{"formula": "CaB2S3O13", "sg": "P21/m", "xc": "DFT-HSE06", "calculated band gap [eV]": 8.6}
{"formula": "Cs₂SrHgCl₆", "sg": "Fm3̄m", "xc": "r2SCAN+rVV10", "calculated band gap [eV]": 3.3}
{"formula": "La₂Ni₃RuP₄", "sg": "P4̄m2", "xc": "DFT-r2SCAN", "calculated band gap [eV]": 0.0}
{"formula": "SrMg₂Bi₂", "sg": "C2/m", "xc": "DFT-HSE06", "calculated band gap [eV]": 0.5}
{"formula": "Na2CeSc2Se6", "sg": "C2/m", "xc": "DFT-HSE06", "calculated band gap [eV]": 1.9}
{"formula": "KHgCo2Cl8", "sg": "P-1", "xc": "DFT-HSE06", "calculated band gap [eV]": 0.3}
{"formula": "ZrSnTe₃", "sg": "Pnma", "xc": "DFT-HSE06", "calculated band gap [eV]": 0.6}
{"formula": "Nb₂TeSe₈", "sg": "I422", "xc": "DFT-HSE06", "calculated band gap [eV]": 0.0}